With HSE06 on r2SCAN+rVV10 geometries, we obtain for single-layer AlTe with a GaSe-type structure stacked on polar single-layer α-In2Se3 (1×1 on 1×1 cells, the polar layer strained to fit, as the polar layer's dipole switches from away from GaSe-type AlTe to toward it) (remark: not checked against measurements) a change in the mean electrostatic potential at GaSe-type AlTe's atoms relative to the polar layer's of 1.233 V.